{"formula": "cubic In2La6N", "sg": "Fm-3m, #225", "xc": "DFT-LDA", "remark": "doubtful: it includes the strain energy of another functional's geometry", "formation energy per atom [eV per atom]": -0.6}
{"formula": "tetragonal Cu2Co4Nb3Ta3", "sg": "I4/mmm, #139", "xc": "GGA-PBEsol", "formation energy per atom [eV per atom]": 0.0}
{"formula": "orthorhombic Mo4Ni3CrB4", "sg": "Aem2, #39", "xc": "GGA-PBEsol", "formation energy per atom [eV per atom]": -0.3}
{"formula": "orthorhombic CaBaGe", "sg": "Pnma, #62", "xc": "HSE", "remark": "doubtful: it includes the strain energy of another functional's geometry", "formation energy per atom [eV per atom]": -0.6}
{"formula": "orthorhombic CuY2O4", "sg": "Cmce, #64", "xc": "r²SCAN", "formation energy per atom [eV per atom]": -3.0}
{"formula": "rhombohedral AuRb2Cl", "sg": "R-3m, #166", "xc": "PET-MAD-S 1.6 (machine-learned potential)", "formation energy per atom [eV per atom]": -1.2}
{"formula": "triclinic Cu4Ge2S2Te3Se", "sg": "P1, #1", "xc": "r²SCAN", "formation energy per atom [eV per atom]": -0.2}
{"formula": "hexagonal Au4LaBa", "sg": "P6/mmm, #191", "xc": "GGA-PBEsol", "formation energy per atom [eV per atom]": -0.7}
{"formula": "rhombohedral Al2Ga4N3As2P", "sg": "R3, #146", "xc": "r²SCAN", "formation energy per atom [eV per atom]": -0.4}
{"formula": "In2Al3GaAs4Sb2", "sg": "P1", "xc": "GGA-PBEsol", "remark": "doubtful: it relaxed to a cell whose proportions differ from the given one's by over 8%", "formation energy per atom [eV per atom]": -0.2}
{"formula": "orthorhombic AlRu4TiHf2", "sg": "Pmmm, #47", "xc": "OFR2", "formation energy per atom [eV per atom]": -0.8}
{"formula": "trigonal Ag2Pt3", "sg": "P-3m1, #164", "xc": "HSE", "remark": "doubtful: it includes the strain energy of another functional's geometry", "formation energy per atom [eV per atom]": 0.0}
{"formula": "BaCuBiAs", "sg": "P4/nmm", "xc": "DFT-LDA", "remark": "doubtful: it includes the strain energy of another functional's geometry", "formation energy per atom [eV per atom]": -0.6}
{"formula": "triclinic Pt4Rb2Se3S3", "sg": "P1, #1", "xc": "LAK", "remark": "doubtful: it includes the strain energy of another functional's geometry", "formation energy per atom [eV per atom]": -0.8}
{"formula": "tetragonal Ir4Ti4Zr5", "sg": "I4/m, #87", "xc": "r2SCAN+SOC", "remark": "doubtful: it includes the strain energy of another functional's geometry", "formation energy per atom [eV per atom]": -0.7}
{"formula": "tetragonal ZrYGe", "sg": "P4/nmm, #129", "xc": "r2SCAN+SOC", "remark": "doubtful: it includes the strain energy of another functional's geometry", "formation energy per atom [eV per atom]": -0.8}